Task: estimate the PBEsol+D3(BJ) result for Ba2Au3Pb in Pmm2.
Answer: DOS within ~0.2 eV of EF 0.488 states/eV per atom

Q: What does DFT (PBEsol) give for Ta2HfW3 in Cmmm?
A: The DOS within ~0.2 eV of EF is 0.943 states/eV per atom, the G_Hill is 72.20 GPa, the VRH-averaged elastic modulus E is 196.4 GPa, the Drude plasma energy ħω_p averaged over directions is 7.266 eV, the product of resistivity and electron mean free path, averaged over directions is 6.249 10⁻¹⁶ Ω m² and the VRH Poisson's ratio is 0.360.

Task: estimate the PBEsol+SOC result for CaTaN2 in R-3m.
Answer: DOS within ~0.2 eV of EF 0.337 states/eV per atom and mean magnitude of the group velocity on the Fermi surface 5.734 10⁵ m/s

Task: estimate the MS1 result for MgSc3Pd2 in P4/mmm.
Answer: DOS within ~0.2 eV of EF 0.654 states/eV per atom

Task: estimate the DFT (PBEsol) result for Pt5In in P-62m (+0.8% biaxial strain in the (0001) plane).
Answer: DOS within ~0.2 eV of EF 1.078 states/eV per atom, E(ε) − E(0) 1.707 meV atom⁻¹ and mean in-plane normal stress in the tension-positive convention 2.187 GPa

Task: estimate the DFT (PBEsol) result for IrNiIn4 in P4/mmm.
Answer: DOS within ~0.2 eV of EF 0.467 states/eV per atom, G_Hill 36.82 GPa, VRH-averaged elastic modulus E 98.91 GPa, second-order elastic constant C11 151.3 GPa, second-order elastic constant C12 77.24 GPa and second-order elastic constant C13 81.71 GPa

Task: estimate the r2SCAN+rVV10 result for Ti2Pt2Ni2InAl in P-4m2 (-0.5% uniaxial strain along [001]).
Answer: DOS within ~0.2 eV of EF 0.742 states/eV per atom

Task: estimate the DFT-LDA result for TaPt5 in C2/m (+3% biaxial strain in the (001) plane, other dimensions held).
Answer: DOS within ~0.2 eV of EF 0.737 states/eV per atom

Task: estimate the DFT (PBEsol) result for LaCuSn3 in I4mm.
Answer: DOS within ~0.2 eV of EF 0.467 states/eV per atom, Drude plasma energy ħω_p averaged over directions 5.140 eV, in-plane Drude plasma frequency 5.974 eV, bare c-axis plasma frequency ωp,c 2.806 eV, product of resistivity and electron mean free path, averaged over directions 14.94 10⁻¹⁶ Ω m² and resistivity–mean free path product in the basal plane 11.49 10⁻¹⁶ Ω m²

Task: estimate the HSE12 result for Cu2As in Fm-3m.
Answer: DOS within ~0.2 eV of EF 0.287 states/eV per atom and mean magnitude of the group velocity on the Fermi surface 11.07 10⁵ m/s

Q: What does rev-vdW-DF2 give for CrB-type NbB (+4.5% shear strain between [001] and [010])?
A: The DOS within ~0.2 eV of EF is 0.243 states/eV per atom, the mean magnitude of the group velocity on the Fermi surface is 5.869 10⁵ m/s, the E(ε) − E(0) is 13.53 meV atom⁻¹ and the stress in shear is 8.320 GPa.

Task: estimate the vdW-DF2 result for delta1-MoN.
Answer: DOS within ~0.2 eV of EF 0.652 states/eV per atom and mean magnitude of the group velocity on the Fermi surface 5.409 10⁵ m/s

Q: What does MS-PBEl give for Ta2Li in P21/m (at 20 GPa)?
A: The DOS within ~0.2 eV of EF is 0.776 states/eV per atom.

Task: estimate the DFT-LDA result for WNbCSn in P-3m1.
Answer: DOS within ~0.2 eV of EF 0.559 states/eV per atom

Task: estimate the SCAN result for Ni2SnIn in P4/mmm.
Answer: DOS within ~0.2 eV of EF 0.308 states/eV per atom and mean magnitude of the group velocity on the Fermi surface 7.621 10⁵ m/s

Q: What does r2SCAN+SOC give for Ag3BiSe4 in I-42m?
A: The DOS within ~0.2 eV of EF is 0.483 states/eV per atom.

Task: estimate the r2SCAN+SOC result for BAl3P2Sb2 in Cm.
Answer: DOS within ~0.2 eV of EF 0.048 states/eV per atom

Q: What does DFT (PBEsol) give for ZrCuGe in P63/mmc?
A: The DOS within ~0.2 eV of EF is 0.385 states/eV per atom, the G_Hill is 74.67 GPa, the VRH-averaged elastic modulus E is 190.8 GPa, the second-order elastic constant C11 is 279.4 GPa, the second-order elastic constant C12 is 83.53 GPa and the second-order elastic constant C13 is 117.5 GPa.

Task: estimate the r2SCAN+SOC result for Au2HgGeTe4 in I-42m (+1% uniaxial strain along [100], other dimensions held).
Answer: DOS within ~0.2 eV of EF 0.103 states/eV per atom

Task: estimate the DFT (PBEsol) result for HfPt3 in Pm-3m (on the lattice of VPt3).
Answer: DOS within ~0.2 eV of EF 0.072 states/eV per atom

Q: What does DFT (PBEsol) give for SrCu4In in F-43m?
A: The DOS within ~0.2 eV of EF is 0.455 states/eV per atom, the G_Hill is 35.26 GPa, the VRH-averaged elastic modulus E is 93.56 GPa, the second-order elastic constant C11 is 124.7 GPa, the second-order elastic constant C12 is 72.52 GPa and the second-order elastic constant C44 is 43.13 GPa.

Q: What does HSE06 hybrid DFT give for LaAuPd2 in R3m?
A: The DOS within ~0.2 eV of EF is 0.378 states/eV per atom and the mean magnitude of the group velocity on the Fermi surface is 6.408 10⁵ m/s.

Q: What does r2SCAN meta-GGA give for NbSe in P-6m2?
A: The DOS within ~0.2 eV of EF is 0.660 states/eV per atom and the mean magnitude of the group velocity on the Fermi surface is 5.092 10⁵ m/s.

Q: What does DFT (PBEsol) give for V2Te in I4/mmm?
A: The DOS within ~0.2 eV of EF is 1.193 states/eV per atom, the mean magnitude of the group velocity on the Fermi surface is 2.833 10⁵ m/s, the Drude plasma energy ħω_p averaged over directions is 4.617 eV, the in-plane Drude plasma frequency is 4.766 eV and the resistivity–mean free path product in the basal plane is 9.398 10⁻¹⁶ Ω m².

Q: What does r2SCAN+D3(BJ) give for Ta3Nb4 in I4/mmm (-1.5% biaxial strain in the (110) plane)?
A: The DOS within ~0.2 eV of EF is 1.383 states/eV per atom, the E(ε) − E(0) is 6.316 meV atom⁻¹ and the mean in-plane normal stress in the tension-positive convention is -3.696 GPa.

Q: What does DFT (PBEsol) give for La2PtGa3 in Imm2?
A: The DOS within ~0.2 eV of EF is 0.786 states/eV per atom, the G_Hill is 29.76 GPa, the VRH-averaged elastic modulus E is 79.79 GPa, the VRH Poisson's ratio is 0.340, the vL (polycrystal) is 3.856 km/s and the polycrystalline transverse sound velocity is 1.897 km/s.

Q: What does SCAN+rVV10 give for In2B3P2Sb3 in Imm2 (remark: doubtful)?
A: The DOS within ~0.2 eV of EF is 0.152 states/eV per atom.

Task: estimate the DFT (PBEsol) result for ScPtPdZn in I-4m2.
Answer: DOS within ~0.2 eV of EF 0.336 states/eV per atom, mean magnitude of the group velocity on the Fermi surface 6.284 10⁵ m/s, G_Hill 58.07 GPa, VRH-averaged elastic modulus E 155.4 GPa, second-order elastic constant C11 200.8 GPa and second-order elastic constant C12 131.6 GPa

Q: What does r2SCAN-L give for HfZnIn in P63/mmc?
A: The DOS within ~0.2 eV of EF is 0.371 states/eV per atom.

Q: What does r2SCAN meta-GGA give for SrCu2GaSn in Imm2?
A: The DOS within ~0.2 eV of EF is 0.457 states/eV per atom, the G_Hill is 31.51 GPa, the VRH-averaged elastic modulus E is 81.81 GPa, the VRH Poisson's ratio is 0.298, the vL (polycrystal) is 4.087 km/s and the polycrystalline transverse sound velocity is 2.192 km/s.

Task: estimate the DFT (PBEsol) result for Y2Zr2GeSi in P4mm.
Answer: DOS within ~0.2 eV of EF 0.906 states/eV per atom, G_Hill 46.46 GPa, VRH-averaged elastic modulus E 118.8 GPa, second-order elastic constant C11 132.2 GPa, second-order elastic constant C12 76.28 GPa and second-order elastic constant C13 50.73 GPa

Q: What does DFT (PBEsol) give for Hf4AgGa in I422?
A: The DOS within ~0.2 eV of EF is 1.048 states/eV per atom, the G_Hill is 36.06 GPa, the VRH-averaged elastic modulus E is 98.74 GPa, the second-order elastic constant C11 is 169.9 GPa, the second-order elastic constant C12 is 96.90 GPa and the second-order elastic constant C13 is 106.9 GPa.